According to r2SCAN+rVV10//rev-vdW-DF2, the reaction Mo(N(CH3)2)4(g) + 8/3 SiH4(g) → Mo(s) + 8/3 SiH3N(CH3)2(g) + 2/3 N2(g) + 8/3 CH4(g) (remark: this method missed its lab check, putting depositions too far uphill) has a ΔE<sub>rxn</sub> (electronic) of -3.97 eV, a reaction free energy at 200 °C with each gas at 1 bar of -5.64 eV, a reaction free energy at 300 °C with each gas at 1 bar of -6.00 eV and a reaction free energy at 400 °C with each gas at 1 bar of -6.36 eV.